formula & space group & case & functional & total energy with respect to the Cm configuration with 58% unlike-atom pairs [meV per atom] \\
\hline
ordered Mg$_{0.5}$Zn$_{0.5}$S$_{0.75}$Se$_{0.25}$ & P1 & ordered, space group P1, 50% unlike pairs & PET-OMat-S (machine-learned potential) & 13.66 \\
ordered Cd$_{0.5}$Zn$_{0.5}$O & Cm & ordered, space group Cm, 50% unlike pairs & MACE-MPA-0 (machine-learned potential) & 18.66 \\